DFT results

Formula, Symmetry, Method, E_form [eV per atom]
tetragonal Zn4MgO5, I-4m2, MACE-MPA-0 (machine-learned potential), -1.81